Computed values

bare Cu(111) surface, Co(CO)3(NO) adsorbed, simulation cell cross-section 0.88 nm² | r2SCAN+rVV10 | nearest-neighbour distance from the molecule's N to surface Cu 1.96 Å | nearest-neighbour distance from the molecule's Co to surface Cu 2.49 Å | nearest-neighbour distance from the molecule's O to surface Cu 2.03 Å | maximum adsorption-induced Co–N bond stretching in the molecule 17 % | sum of the Bader net atomic charges over the adsorbed molecule -0.90 e